| crystal | system | functional | remark | log10 of the site-normalised net rate (s⁻¹) at 150 °C, parallel reactions not considered | log10 of the site-normalised net rate (s⁻¹) at 250 °C, parallel reactions not considered | log10 of the site-normalised net rate (s⁻¹) at 350 °C, parallel reactions not considered |
|---|---|---|---|---|---|---|
| amorphous HfO2 film surface with an areal OH density of 6.7/nm² | reaction O-[C6H15Si]* + Hf(NMe2)4 → O-Hf(NMe2)3* + [C6H15Si]NMe2 (Hf(NMe2)4 = tetrakis(dimethylamido)hafnium) at a full inhibitor layer of butyl(dimethylamino)dimethylsilane (bound by SiMe2(nBu)(NMe2) + H* → SiC6H15* + C2H7N; 2.5 per nm²), less one molecule per cell,, 1.19 nm² cell, gas at 10 Pa | transition-state theory on HSE06-D3(BJ)//r2SCAN+rVV10 | not checked against measurements; from a constrained structure, not a true saddle; one patch of a glass that a learned potential made; other bonds change too; with estimated vibrations | -22.1 | -19.2 | -17.2 |